Simulation summary

PBEsol+DMFT run on TiPt5P (P4/mmm, no. 123) finished: largest lasting moment of a d shell in the paramagnet = 0.223 μB, largest instantaneous moment of a d shell = 1.563 μB, mass enhancement of the quasiparticles = 1.111
PBEsol+DMFT run on TaNb2Se6H3 (Cm, no. 8) finished: largest lasting moment of a d shell in the paramagnet = 0.000 μB, largest instantaneous moment of a d shell = 1.664 μB
PBEsol+DMFT run on MgCuO2 (Cmme, no. 67), -3% [010] uniaxial strain finished: largest lasting moment of a d shell in the paramagnet = 0.856 μB, largest instantaneous moment of a d shell = 0.934 μB
PBEsol+DMFT run on ZrNi2Si2 (I4/mmm, no. 139), +1.2% equibiaxial strain in (001) finished: largest lasting moment of a d shell in the paramagnet = 0.057 μB, largest instantaneous moment of a d shell = 0.965 μB, mass enhancement of the quasiparticles = 1.138
PBEsol+DMFT run on Au2NiIn (I4/mmm) finished: largest lasting moment of a d shell in the paramagnet = 0.166 μB, largest instantaneous moment of a d shell = 0.967 μB, mass enhancement of the quasiparticles = 1.476
PBEsol+DMFT run on La2Rh4CoNiB2 (I4/mmm, no. 139) finished: largest lasting moment of a d shell in the paramagnet = 0.791 μB, largest instantaneous moment of a d shell = 1.524 μB, mass enhancement of the quasiparticles = 2.284
PBEsol+DMFT run on Fe5Co (Cmmm, no. 65) finished: largest lasting moment of a d shell in the paramagnet = 2.002 μB, largest instantaneous moment of a d shell = 2.463 μB
PBEsol+DMFT run on Co2AlGe2 (P-3m1, no. 164) finished: largest lasting moment of a d shell in the paramagnet = 0.072 μB, largest instantaneous moment of a d shell = 1.318 μB, mass enhancement of the quasiparticles = 1.242
PBEsol+DMFT run on Ta4Mo (C2/m, no. 12) finished: largest lasting moment of a d shell in the paramagnet = 0.000 μB, largest instantaneous moment of a d shell = 1.735 μB, mass enhancement of the quasiparticles = 1.014
PBEsol+DMFT run on VGeAs (I4mm) finished: largest lasting moment of a d shell in the paramagnet = 0.227 μB, largest instantaneous moment of a d shell = 1.888 μB, mass enhancement of the quasiparticles = 1.258
PBEsol+DMFT run on VGaFe2 (P4/mmm) finished: largest lasting moment of a d shell in the paramagnet = 0.187 μB, largest instantaneous moment of a d shell = 1.794 μB, mass enhancement of the quasiparticles = 1.367
PBEsol+DMFT run on Ta2TiCN2 (Ama2, no. 40) finished: largest lasting moment of a d shell in the paramagnet = 0.075 μB, largest instantaneous moment of a d shell = 1.431 μB, mass enhancement of the quasiparticles = 1.035